Calculated properties

Ag2 Au1 Ge1 Se4 (I-4, No. 82) was studied in r²SCAN+rVV10, where its states at the Fermi level equals 0.76 per eV per atom. In4 Mg4 Sr5 (I4/m, No. 87) was studied in DFT (r2SCAN), where its volume equals 32.3 Å³ per atom. Au1 Ba1 In1 Sr1 (Amm2, No. 38) was studied in DFT (r2SCAN), where its plasma frequency equals 3.36 eV, its rms Fermi velocity equals 4.58 ×10⁵ m/s, its resistivity times mean free path equals 21.3 ×10⁻¹⁶ Ω m², its lowest plasma frequency equals 2.15 eV, its highest plasma frequency equals 4.04 eV and its resistivity times mean free path along best axis equals 14.7 ×10⁻¹⁶ Ω m². Ir2 Nb3 Ru3 (Pmmm, No. 47) was studied in DFT (r2SCAN), where its nearest neighbours (Nb–Ru) equals 2.63 Å and its nearest neighbours (Nb–Ir) equals 2.74 Å. Au1 Cu4 Sc1 (F-43m, No. 216) was studied in DFT (r2SCAN), where its plasma frequency equals 4.12 eV, its rms Fermi velocity equals 3.94 ×10⁵ m/s and its resistivity times mean free path equals 13.3 ×10⁻¹⁶ Ω m². Y3Pd2In2 (Cmmm) was studied in DFT (r2SCAN), where its quadrupole coupling size (In) equals 133 MHz and its highest NQR line (In) equals 21.9 MHz. Within DFT (r2SCAN), SrAgGa3 (Cmcm) is found to have a mean Bader charge (Sr) of 1.39 e, a mean Bader charge (Ag) of -0.62 e and a mean Bader charge (Ga) of -0.25 e. Within DFT (r2SCAN), Pt1 Se6 Ti3 (R-3, No. 148) is found to have an absorption of a small sphere in water (400 to 700 nm) of 16 μm²/μm³ and an absorption of a small sphere in water (700 to 1350 nm) of 8.1 μm²/μm³. Al2 Pd7 Sn1 (I4/mmm, No. 139) was studied in DFT (r2SCAN), where its interband ε2 (0.5 eV) equals 99, its interband ε2 (0.75 eV) equals 55, its interband ε2 (1 eV) equals 50, its interband ε2 (1.25 eV) equals 37, its interband ε2 (1.5 eV) equals 26 and its interband ε2 (2 eV) equals 16. Within DFT (r2SCAN), Au2 Ba3 In1 (P4/mmm, No. 123) is found to have an absorption of a small sphere in water (400 to 700 nm) of 40 μm²/μm³ and an absorption of a small sphere in water (700 to 1350 nm) of 8.6 μm²/μm³. C3H4CuN3S (P21/c) was studied in r²SCAN+rVV10 shifted to the HSE06 gap, where its refractive index at 589 nm (at 45° from a) equals 1.90, its refractive index at 589 nm (along b) equals 2.08 and its refractive index at 589 nm (at 21° from c) equals 2.15. Cu1 Ir1 S4 (P2_1/c, No. 14) was studied in DFT (r2SCAN), where its mean Bader basin volume (Cu) equals 11.0 Å³, its mean Bader basin volume (Ir) equals 15.6 Å³ and its mean Bader basin volume (S) equals 17.0 Å³.